* Ti2InN MAX phase, r2SCAN structure: r2SCAN with spin–orbit coupling ρ₀λ product along a (constant mean free path approximation) 18.5 ×10⁻¹⁶ Ω m², c-axis ρ₀λ figure of merit in the constant-mean-free-path approximation 14.6 ×10⁻¹⁶ Ω m², resistivity-mean free path product ρλ in the constant-λ approximation (from the orientationally averaged conductivity) 17.0 ×10⁻¹⁶ Ω m²
* ScFeB4 in Pbam, r2SCAN structure, axes c < a < b: LAK ρ₀λ product along a (constant mean free path approximation) 26.6 ×10⁻¹⁶ Ω m², (ρ₀λ)_b, constant mean free path 23.8 ×10⁻¹⁶ Ω m², c-axis ρ₀λ figure of merit in the constant-mean-free-path approximation 30.5 ×10⁻¹⁶ Ω m², resistivity-mean free path product ρλ in the constant-λ approximation (from the orientationally averaged conductivity) 26.7 ×10⁻¹⁶ Ω m²
* RuSb in Pnma, r2SCAN structure, axes b < a < c: DFT-HSE06 ρ₀λ product along a (constant mean free path approximation) 16.6 ×10⁻¹⁶ Ω m², (ρ₀λ)_b, constant mean free path 9.75 ×10⁻¹⁶ Ω m², c-axis ρ₀λ figure of merit in the constant-mean-free-path approximation 15.9 ×10⁻¹⁶ Ω m², resistivity-mean free path product ρλ in the constant-λ approximation (from the orientationally averaged conductivity) 13.3 ×10⁻¹⁶ Ω m²
* NaAlGe in P4/nmm, r2SCAN structure: LAK ρ₀λ product along a (constant mean free path approximation) 64.3 ×10⁻¹⁶ Ω m², c-axis ρ₀λ figure of merit in the constant-mean-free-path approximation 862 ×10⁻¹⁶ Ω m², resistivity-mean free path product ρλ in the constant-λ approximation (from the orientationally averaged conductivity) 93.0 ×10⁻¹⁶ Ω m²
* Au2PbP2 in Cmcm, r2SCAN structure, axes a < c < b: DFT-PBEsol ρ₀λ product along a (constant mean free path approximation) 13.3 ×10⁻¹⁶ Ω m², (ρ₀λ)_b, constant mean free path 19.7 ×10⁻¹⁶ Ω m², c-axis ρ₀λ figure of merit in the constant-mean-free-path approximation 16.1 ×10⁻¹⁶ Ω m², resistivity-mean free path product ρλ in the constant-λ approximation (from the orientationally averaged conductivity) 16.0 ×10⁻¹⁶ Ω m²
* 6H-CaAlSi in P63/mmc, r2SCAN structure: LAK ρ₀λ product along a (constant mean free path approximation) 18.4 ×10⁻¹⁶ Ω m², c-axis ρ₀λ figure of merit in the constant-mean-free-path approximation 63.1 ×10⁻¹⁶ Ω m², resistivity-mean free path product ρλ in the constant-λ approximation (from the orientationally averaged conductivity) 24.1 ×10⁻¹⁶ Ω m²
* α-tungsten diphosphide, r2SCAN structure, axes b < c < a: DFT-r2SCAN resistivity-mean free path product ρλ in the constant-λ approximation (from the orientationally averaged conductivity) 27.1 ×10⁻¹⁶ Ω m²
* HfAu3 in Pmmn, r2SCAN structure, axes a < c < b: r2SCAN with spin–orbit coupling ρ₀λ product along a (constant mean free path approximation) 17.0 ×10⁻¹⁶ Ω m², (ρ₀λ)_b, constant mean free path 10.1 ×10⁻¹⁶ Ω m², c-axis ρ₀λ figure of merit in the constant-mean-free-path approximation 23.7 ×10⁻¹⁶ Ω m², resistivity-mean free path product ρλ in the constant-λ approximation (from the orientationally averaged conductivity) 15.0 ×10⁻¹⁶ Ω m²